Formula	Space group	Case	Method	Remark	Substitutional energy [eV]
ordered In₀.₃₇₅Ga₀.₆₂₅As	Fmm2	Sb_As (next to 4 Ga), 1 in 16	SOGGA	doubtful: it includes the strain energy of another functional's geometry	0.45
Ni₃N	P6₃22	Zn_Ni, 1 in 18	MACE-MPA-0 (machine-learned potential)	-	0.14
Rh₄ZnGe₂	P4/mmm	In_Zn, 1 in 4	r²SCAN+rVV10	doubtful: it includes the strain energy of another functional's geometry	1.06
InS	Pnnm	Te_S, 1 in 16	HSE06	doubtful: it includes the strain energy of another functional's geometry	0.70
Hf2Pd3In	P-3m1	Al substituting for In, 1 in 6	HSE06	-	-0.41
PtGaGe	F-43m	Cu substituting for Pt, 1 in 8	r²SCAN+SOC	-	1.49
TiCu₉In₂	R-3m	Ge_In, 1 in 8	HSE06	doubtful	0.58
TiAu₂	I4/mmm	Bi_Au, 1 in 18	MACE-MPA-0 (machine-learned potential)	-	1.94
Hf₂Zr₂N₃	Cm	C_N (site 3 of 6), 1 in 18	HSE06	-	1.58
Sr₂CuO₃	Immm	Bi_Cu, 1 in 5	PBEsol	-	1.09
BiInO₃	R3c	Ti_Bi, 1 in 8	PBEsol	-	-2.79
VW₅Mo₆	Immm	Nb_Mo (next to 2 V and 6 W), 1 in 12	PBEsol	doubtful: it relaxed to a cell whose proportions differ from the given one's by over 8%	-0.07
CuAu-ordered CuInS₂	P-4m2	Cr_In, 1 in 8	PET-OMat-S (machine-learned potential)	-	0.67
In5Al3As4Sb4	R3m	Ge substituting for Sb (site 4 of 4), 1 in 12	MACE-MPA-0 (machine-learned potential)	-	0.55
Ti₃Se₄	P6₃/m	Y_Ti, 1 in 12	HSE06	doubtful: it includes the strain energy of another functional's geometry	-0.63
Ti3MnRh2	P4/mmm	W substituting for Ti (14-fold site), 1 in 12	HSE06	-	1.92